DFT results

LiAuPtTi in I-4m2, No. 119, on the lattice of TiPtAuCu
functional: r2SCAN
mean nearest-neighbour distance: 2.744 Å
mean bond length between the Li site and its 12 nearest neighbours: 2.755 Å

AgTlTe in Cmcm
functional: PBEsol
remark: without LO-TO splitting
top zone-centre optical mode: 114 cm⁻¹

WTaGeSi3 in P4mm, No. 99
functional: SevenNet-0 (machine-learned potential)
atomic volume: 14.7 A^3/atom

HgPdTl2Br6 in C2/m, No. 12, on the lattice of Tl2PdHgCl6
functional: PBEsol0
calculated E_g: 2.75 eV

Zn4Sn2MgO7 in R3m, No. 160
functional: r2SCAN
volumetric mass density: 5.660 g/cm^3
mean nearest-neighbour distance: 2.010 Å
unit cell dimension a: 3.249 Å
cell parameter along the c axis: 61.16 Å
mean bond length between the Sn site and its 4 nearest neighbours: 2.311 Å

Sc3SbGa4O12 in P2, No. 3
functional: PBEsol
direction-averaged optical dielectric constant: 4.692
isotropically averaged refractive index n(λ → ∞): 2.166

ZnCaO2 in R-3m, No. 166
functional: LDA
lowest optical-branch frequency at the BZ center (negative for an imaginary mode): 127.4 cm⁻¹

Al2GaAs3 in C222, No. 21
functional: MS2
remark: doubtful
conduction-band effective mass: 0.35 m0

CuCrSe4 in P2/m, No. 10, on the lattice of CrAuSe4
functional: GAM
average DOS within approximately ±0.4 eV of the Fermi level: 0.366 states/eV per atom
maximum atom-resolved spin moment: 3.488 μ_B

IrLiRb2O6 in Fm-3m, No. 225
functional: PBEsol
lowest optical-branch frequency at the BZ center (negative for an imaginary mode): 108.4 cm⁻¹
strong optical absorption onset E_onset at 10 μm⁻¹: 1.116 eV
optical reflectance for 589 nm light: 56.26 %
optical constant n at 589 nm: 2.053
absorption index k at 589 nm: 3.075
optical constant n at 193 nm: 2.055

NiRu2 in I4/mmm, No. 139
functional: r2SCAN+rVV10
atomic volume: 12.5 A^3/atom

ScNb2Mg in P4/mmm
functional: r2SCAN
atomic volume: 19.5 A^3/atom